First-principles data

1. trigonal BiGaTeO6 (P312), (11-20) face, 10.4 Å film: HSE06 ionization energy 7.83 eV
2. MgB4 (Pnma), (001) surface, 7.4 Å film: SCAN+rVV10 ionization energy 3.78 eV
3. InSb3S2Te4 (P1), sheet, 2 layers: optB86b-vdW ionization energy 5.45 eV
4. hexagonal BaPdO3 (P6_3mc), (11-20) face, 5.7 Å film: vdW-DF-cx ionization energy 4.20 eV
5. monoclinic CuCd2GaS4 (Cm), (010) face, 5.8 Å film: HSE06 ionization energy 5.69 eV
6. BaH2TeO2F4 (Pmn21), (100) surface, 8.2 Å film: r2SCAN+D3(BJ)-ATM ionization energy 7.20 eV
7. orthorhombic Cd2Zn3S4Se (Imm2), (010) face, 7.9 Å film: PBEsol ionization energy 5.59 eV
8. monoclinic TbH2O2Cl (P2_1/m), (010) face, 5.4 Å film: PBEsol (remark: not the ground state) ionization energy 4.70 eV
9. CaBi2O4 (Fdd2), (010) surface, 8.9 Å film: LDA ionization energy 5.28 eV
10. tetragonal ordered PbS0.8Se0.2 (I4/m), (001) face, 11.9 Å film: PBEsol ionization energy 4.45 eV
11. orthorhombic ordered PbSe0.4Te0.6 (Immm), (100) face, 4.4 Å film: LDA (remark: doubtful: the cells may differ in a second way, such as a distortion that only some of them made, so their differences needn't come from the stated change) ionization energy 4.78 eV
12. monoclinic MgGa2GeO6 (C2/c), (100) face, 8.3 Å film: GAM ionization energy 7.19 eV